{"formula": "amorphous Al2O3 on an amorphous InGaZn4O7 substrate", "case": "Zn atom (bonded to 3 O at 1.86 to 1.94 Å; 3.4 Å from the defect's centre; 1.8 Å into the amorphous InGaZn4O7 from the interface) at an O vacancy with 2 N in place of 2 O beside it (charge +2; 1.2 Å into the amorphous Al2O3 from the interface) in a stack", "xc": "PBEsol ΔSCF on HSE06 geometries", "remark": "atoms' shifts narrowly missed their lab check; one small model of the interface; includes a wider rearrangement of the stack", "change in the same atom's Zn 2p binding energy on introducing the defect [eV]": 0.47, "Zn 2p ΔBE, initial-state part (with defect minus without, same atom) [eV]": 0.68, "Zn 2p ΔBE, final-state part (with defect minus without, same atom) [eV]": -0.21}
{"formula": "amorphous InGaZnO4 of low density (5.53 g/cm³)", "case": "Zn atom (neighbours O at 1.96, 1.96, 1.96, 2.06 and 2.50 Å; nearest metal Ga at 2.95 Å), defect-free, quenched sample 8", "xc": "LAK ΔSCF on r2SCAN geometries", "remark": "not checked against measurements; a learned potential made the glass", "Zn 2p core-level shift (CLS) from the mean Zn binding energy in the pristine film [eV]": -0.32}
{"formula": "amorphous In-Zn oxide (In:Zn = 1:2)", "case": "Zn atom (with a share of the trapped electrons; neighbours O at 1.95, 1.96 and 2.07 Å; nearest metal In at 2.58 Å; 3.04 Å from the defect) at interstitial H (charge -1; as a hydroxyl; nearest metals Zn at 2.3 Å, Zn at 2.4 Å, Zn at 2.5 Å, In at 2.8 Å and Zn at 3.0 Å)", "xc": "r2SCAN ΔSCF", "remark": "not checked against measurements; a learned potential made the glass; metals trap two of the electrons, and in HSE06 such forms are almost never as stable as charge +1; without the cell's charged background, about 0.2 eV higher per unit of positive charge", "Zn 2p core-level shift (CLS) from the mean Zn binding energy in the pristine film [eV]": 0.01}
{"formula": "amorphous In-Ga-Zn-O (In:Ga:Zn = 2:2:1)", "case": "Zn atom (neighbours O at 1.89, 1.93, 1.95 and 2.08 Å; nearest metal Zn at 3.10 Å; 2.47 Å from the defect) at interstitial H (charge +1; as a hydroxyl; nearest metals Zn at 2.5 Å, Zn at 2.6 Å, Ga at 2.7 Å, In at 2.7 Å and In at 2.9 Å)", "xc": "LAK ΔSCF on r2SCAN geometries", "remark": "not checked against measurements; a learned potential made the glass; without the cell's charged background, about 0.2 eV higher per unit of positive charge", "Zn 2p core-level shift (CLS) from the mean Zn binding energy in the pristine film [eV]": -0.33}
{"formula": "amorphous In-Ga-Zn oxide (In:Ga:Zn = 1:1:4)", "case": "Zn atom (neighbours O at 1.97, 1.97, 2.03 and 2.06 Å; nearest metal In at 3.07 Å), defect-free, quenched sample 2", "xc": "LAK ΔSCF on r2SCAN geometries", "remark": "not checked against measurements; a learned potential made the glass", "Zn 2p core-level shift (CLS) from the mean Zn binding energy in the pristine film [eV]": 0.20}
{"formula": "amorphous In-Ga-Zn-O (In:Ga:Zn = 1:3:6)", "case": "Zn atom (neighbours O at 1.94, 1.96, 1.97 and 2.13 Å; nearest metal Ga at 2.79 Å; 2.54 Å from the defect) at interstitial H (charge +1; as a hydroxyl; nearest metals Zn at 2.5 Å, Zn at 2.5 Å, Zn at 2.5 Å, In at 2.6 Å and Zn at 3.1 Å)", "xc": "HSE06 ΔSCF on r2SCAN geometries", "remark": "not checked against measurements; a learned potential made the glass; without the cell's charged background, about 0.2 eV higher per unit of positive charge", "Zn 2p core-level shift (CLS) from the mean Zn binding energy in the pristine film [eV]": 0.18}
{"formula": "wurtzite ZnO", "sg": "P63mc", "case": "S on O's site next to a vacancy of O, charge +2, atom: Zn with 2 O at 1.87 Å and 1 S at 2.21 Å, 2.2 Å from the defect", "xc": "HSE06 ΔSCF on r2SCAN geometries", "remark": "such values missed their lab check, which had only other elements", "Zn 2p core-level shift relative to the perfect crystal [eV]": 1.87}
{"formula": "non-crystalline In-Zn oxide of metal composition In:Zn = 1:1", "case": "Zn atom (neighbours O at 1.86, 2.00, 2.02 and 2.05 Å; nearest metal Zn at 3.01 Å), pristine, quenched model 1", "xc": "LAK ΔSCF on r2SCAN geometries", "remark": "not checked against measurements; a learned potential made the glass", "Zn 2p core-level shift (CLS) from the mean Zn binding energy in the pristine film [eV]": -0.32}
{"formula": "amorphous In-Ga-Zn oxide (In:Ga:Zn = 10:1:1)", "case": "Zn atom (neighbours O at 2.01, 2.04, 2.05, 2.17 and 2.18 Å; nearest metal In at 2.98 Å), defect-free, quenched sample 2", "xc": "LAK ΔSCF on r2SCAN geometries", "remark": "not checked against measurements; a learned potential made the glass", "Zn 2p core-level shift (CLS) from the mean Zn binding energy in the pristine film [eV]": 0.22}
{"formula": "non-crystalline Ga-Zn oxide of metal composition Ga:Zn = 1:5", "case": "Zn atom (with a share of the trapped electrons; neighbours O at 1.91, 2.05 and 2.37 Å; nearest metal Zn at 2.50 Å; 2.4 Å from the defect) at interstitial H (charge -1; as a hydroxyl; nearest metals Zn at 2.3 Å, Zn at 2.4 Å, Ga at 2.5 Å, Zn at 2.5 Å and Zn at 2.6 Å)", "xc": "HSE06 ΔSCF on r2SCAN geometries", "remark": "not checked against measurements; a learned potential made the glass; it may ionize in a larger cell; metals trap two of the electrons, and in HSE06 such forms are almost never as stable as charge +1; includes a lasting rearrangement of the glass; without the cell's charged background, about 0.2 eV higher per unit of positive charge", "Zn 2p core-level shift (CLS) from the mean Zn binding energy in the pristine film [eV]": -0.29}
{"formula": "non-crystalline In-Zn oxide of metal composition In:Zn = 2:1", "case": "Zn atom (neighbours O at 2.03, 2.04, 2.08 and 2.20 Å; H at 1.74 Å; nearest metal Zn at 2.87 Å; 1.74 Å from the defect) at an O vacancy holding one H (charge +1; as H on metal; the missing O was bonded to 2 In and 2 Zn; nearest metals In at 2.1 Å, Zn at 2.2 Å, Zn at 2.6 Å, In at 2.6 Å and Zn at 3.3 Å)", "xc": "r2SCAN ΔSCF", "remark": "not checked against measurements; a learned potential made the glass; without the cell's charged background, about 0.2 eV higher per unit of positive charge", "Zn 2p core-level shift (CLS) from the mean Zn binding energy in the pristine film [eV]": -0.01}
{"formula": "non-crystalline In-Zn oxide of metal composition In:Zn = 1:3", "case": "Zn atom (neighbours O at 1.91, 1.94, 2.01 and 2.06 Å; nearest metal Zn at 2.66 Å), pristine, quenched model 3", "xc": "LAK ΔSCF on r2SCAN geometries", "remark": "not checked against measurements; a learned potential made the glass", "Zn 2p core-level shift (CLS) from the mean Zn binding energy in the pristine film [eV]": -0.45}
{"formula": "amorphous In-Ga-Zn-O (In:Ga:Zn = 1:3:2)", "case": "Zn atom (neighbours O at 1.97, 1.97, 2.01 and 2.04 Å; nearest metal Zn at 3.02 Å; 2.65 Å from the defect) at an O vacancy (charge +2; the missing O was bonded to 1 In, 1 Ga and 1 Zn; nearest metals In at 2.2 Å, Ga at 2.5 Å, Zn at 2.7 Å, Zn at 3.0 Å and Ga at 3.8 Å)", "xc": "HSE06 ΔSCF on r2SCAN geometries", "remark": "not checked against measurements; a learned potential made the glass; includes a lasting rearrangement of the glass; without the cell's charged background, about 0.2 eV higher per unit of positive charge", "Zn 2p core-level shift (CLS) from the mean Zn binding energy in the pristine film [eV]": -0.57}
{"formula": "amorphous In-Ga-Zn-O (In:Ga:Zn = 3:1:1)", "case": "Zn atom (neighbours O at 1.97, 2.03, 2.07 and 2.19 Å; H at 1.86 Å; nearest metal Zn at 2.96 Å; 1.79 Å from the defect) at an O vacancy holding one H (charge +1; as H on metal; the missing O was bonded to 2 In and 2 Zn; nearest metals Zn at 1.8 Å, In at 2.2 Å, Zn at 2.6 Å, In at 3.1 Å and Ga at 3.1 Å)", "xc": "r2SCAN ΔSCF", "remark": "not checked against measurements; a learned potential made the glass; without the cell's charged background, about 0.2 eV higher per unit of positive charge", "Zn 2p core-level shift (CLS) from the mean Zn binding energy in the pristine film [eV]": 0.14}
{"formula": "non-crystalline Ga-Zn oxide of metal composition Ga:Zn = 1:1", "case": "Zn atom (with a share of the trapped electrons; neighbours O at 1.93, 1.97 and 2.10 Å; nearest metal Zn at 2.44 Å; 2.42 Å from the defect) at interstitial H (charge -1; as a hydroxyl; nearest metals Ga at 2.4 Å, Zn at 2.4 Å, Zn at 2.7 Å, Zn at 3.1 Å and Zn at 3.2 Å)", "xc": "r2SCAN ΔSCF", "remark": "not checked against measurements; a learned potential made the glass; metals trap two of the electrons, and in HSE06 such forms are almost never as stable as charge +1; includes a lasting rearrangement of the glass; without the cell's charged background, about 0.2 eV higher per unit of positive charge", "Zn 2p core-level shift (CLS) from the mean Zn binding energy in the pristine film [eV]": 0.30}
{"formula": "amorphous In-Ga-Zn-O (In:Ga:Zn = 4:1:1)", "case": "Zn atom (neighbours O at 1.95, 1.99, 2.01 and 2.03 Å; nearest metal In at 3.09 Å), pristine, quenched model 2", "xc": "r2SCAN ΔSCF", "remark": "not checked against measurements; a learned potential made the glass", "Zn 2p core-level shift (CLS) from the mean Zn binding energy in the pristine film [eV]": 0.21}
{"formula": "amorphous In-Ga-Zn-O (In:Ga:Zn = 3:1:2)", "case": "Zn atom (neighbours O at 1.97, 1.99, 2.08 and 2.18 Å; H at 1.78 Å; nearest metal Zn at 2.82 Å; 1.78 Å from the defect) at interstitial H (charge -1; as H on metal; nearest metals Zn at 1.8 Å, In at 1.8 Å, Ga at 2.3 Å, Zn at 2.6 Å and In at 3.5 Å)", "xc": "HSE06 ΔSCF on r2SCAN geometries", "remark": "not checked against measurements; a learned potential made the glass; usually not the lowest form at this charge; without the cell's charged background, about 0.2 eV higher per unit of positive charge", "Zn 2p core-level shift (CLS) from the mean Zn binding energy in the pristine film [eV]": 0.20}
{"formula": "non-crystalline Ga-Zn oxide of metal composition Ga:Zn = 1:2", "case": "Zn atom (with a share of the trapped electrons; neighbours O at 2.08, 2.10, 2.14 and 2.20 Å; nearest metal Zn at 2.52 Å; 4.44 Å from the defect) at interstitial H (charge -1; as a hydroxyl; nearest metals Ga at 2.4 Å, Zn at 2.5 Å, Zn at 2.5 Å, Zn at 2.6 Å and Zn at 3.0 Å)", "xc": "r2SCAN ΔSCF", "remark": "not checked against measurements; a learned potential made the glass; it may ionize in a larger cell; metals trap two of the electrons, and in HSE06 such forms are almost never as stable as charge +1; without the cell's charged background, about 0.2 eV higher per unit of positive charge", "Zn 2p core-level shift (CLS) from the mean Zn binding energy in the pristine film [eV]": -0.43}
{"formula": "amorphous In-Ga-Zn oxide (In:Ga:Zn = 2:1:3)", "case": "metal atom (of those within 4 Å) whose 1s level changes most at an O vacancy (charge +2)", "xc": "LAK ΔSCF on r2SCAN geometries", "remark": "not checked against measurements; a learned potential made the glass; without the cell's charged background, about 0.2 eV higher per unit of positive charge; some sites include a lasting rearrangement of the glass", "Zn 2p core-level shift (CLS) averaged over 4 Zn sites and referenced to the mean Zn binding energy in the defect-free film [eV]": 0.74, "Zn 2p BE shift vs. the defect-free film's Zn mean (lowest of 4 Zn sites) [eV]": 0.12, "ΔBE(Zn 2p) relative to the Zn mean in the defect-free film (max of 4 Zn sites) [eV]": 1.16}
{"formula": "amorphous In-Ga-Zn-O (In:Ga:Zn = 5:1:3)", "case": "Zn atom (neighbours O at 1.88, 1.90 and 1.90 Å; nearest metal Zn at 2.90 Å; 2.54 Å from the defect) at an O vacancy (charge +2; the missing O was bonded to 2 In and 2 Zn; nearest metals In at 2.4 Å, Zn at 2.5 Å, Zn at 2.5 Å, In at 2.7 Å and Zn at 3.0 Å)", "xc": "r2SCAN ΔSCF", "remark": "not checked against measurements; a learned potential made the glass; without the cell's charged background, about 0.2 eV higher per unit of positive charge", "Zn 2p core-level shift (CLS) from the mean Zn binding energy in the pristine film [eV]": 0.83}
{"formula": "amorphous In-Ga-Zn-O (In:Ga:Zn = 5:1:6)", "case": "Zn atom (neighbours O at 1.90, 1.93 and 1.93 Å; H at 1.71 Å; nearest metal In at 2.95 Å; 1.71 Å from the defect) at an O vacancy holding one H (charge -1; as H on metal; the missing O was bonded to 2 In and 2 Zn; nearest metals Zn at 1.9 Å, In at 2.1 Å, In at 2.1 Å, Zn at 2.5 Å and In at 3.2 Å)", "xc": "HSE06 ΔSCF on r2SCAN geometries", "remark": "not checked against measurements; a learned potential made the glass; it may ionize in a larger cell; metals trap two of the electrons, and in HSE06 such forms are almost never as stable as charge +1; without the cell's charged background, about 0.2 eV higher per unit of positive charge", "Zn 2p core-level shift (CLS) from the mean Zn binding energy in the pristine film [eV]": 0.29}
{"formula": "amorphous In-Ga-Zn oxide (In:Ga:Zn = 2:1:1)", "case": "Zn atom (neighbours O at 1.87, 1.93 and 1.96 Å; nearest metal Zn at 3.13 Å; 2.93 Å from the defect) at interstitial H (charge +1; as a hydroxyl; nearest metals Zn at 2.3 Å, Ga at 2.4 Å, Zn at 2.9 Å, Zn at 3.0 Å and In at 3.0 Å)", "xc": "LAK ΔSCF on r2SCAN geometries", "remark": "not checked against measurements; a learned potential made the glass; the structure isn't a minimum in HSE06; without the cell's charged background, about 0.2 eV higher per unit of positive charge", "Zn 2p core-level shift (CLS) from the mean Zn binding energy in the pristine film [eV]": 0.68}
{"formula": "non-crystalline In-Zn oxide of metal composition In:Zn = 1:5", "case": "Zn atom (neighbours O at 1.95, 1.99 and 2.01 Å; H at 1.63 Å; nearest metal Zn at 2.81 Å; 1.63 Å from the defect) at an O vacancy holding one H (charge -1; as H on metal; the missing O was bonded to 4 Zn; nearest metals Zn at 1.8 Å, Zn at 1.9 Å, Zn at 2.2 Å, Zn at 2.8 Å and Zn at 3.4 Å)", "xc": "HSE06 ΔSCF on r2SCAN geometries", "remark": "not checked against measurements; a learned potential made the glass; it may ionize in a larger cell; metals trap two of the electrons, and in HSE06 such forms are almost never as stable as charge +1; without the cell's charged background, about 0.2 eV higher per unit of positive charge", "Zn 2p core-level shift (CLS) from the mean Zn binding energy in the pristine film [eV]": -0.13}
{"formula": "amorphous In-Ga-Zn-O (In:Ga:Zn = 1:2:1)", "case": "Zn atom (with a share of the trapped electrons; neighbours O at 1.98, 2.12 and 2.18 Å; nearest metal Zn at 2.47 Å; 3.6 Å from the defect) at interstitial H (charge -1; as a hydroxyl; nearest metals Ga at 2.5 Å, Ga at 2.6 Å, Ga at 2.6 Å, In at 2.7 Å and Ga at 3.4 Å)", "xc": "HSE06 ΔSCF on r2SCAN geometries", "remark": "not checked against measurements; a learned potential made the glass; metals trap two of the electrons, and in HSE06 such forms are almost never as stable as charge +1; includes a lasting rearrangement of the glass; without the cell's charged background, about 0.2 eV higher per unit of positive charge", "Zn 2p core-level shift (CLS) from the mean Zn binding energy in the pristine film [eV]": 0.11}